Simulation summary

At the DFT-PBEsol level, a two-dimensional structure of TiGeS2Se2 (in the unit cell of SnGeS2Se2) (remark: doubtful) shows a near-Fermi-level density of states (DOS, window half-width ≈ 0.2 eV) of 0.318 states/eV per atom.